DFT results

compound	space group	method	remark	result
PuGe₃ (plutonium germanide)	Pm3̄m	PBEsol+SOC	not the ground state	D(E) averaged from about 0.2 eV below to about 0.2 eV above E_F 1.331 states/eV per atom; largest atomic spin magnetic moment 4.062 μB; maximum magnitude of the site-projected orbital moment 1.937 μB
intermetallic PdAu₃Sn₆	P2₁/c	DFT-HSE06	-	calculated band gap 0.00 eV